Simulation summary

Within DFT (r2SCAN), a Zn atom (with a share of the trapped electrons; neighbours O at 1.99, 2.15 and 2.16 Å; nearest metal Zn at 2.76 Å; 1.79 Å from the defect) at an O vacancy (charge 0; the missing O was bonded to 4 Zn; nearest metals Zn at 1.5 Å, Zn at 1.8 Å, Zn at 1.9 Å, Zn at 2.5 Å and Zn at 3.3 Å) in amorphous Ga-Zn-O with Ga:Zn = 1:5 (remark: such values missed their lab check; a learned potential made the glass) is found to have a zinc-67 quadrupolar coupling C_Q of 18.7 MHz and a quadrupolar asymmetry parameter η_Q of 0.73.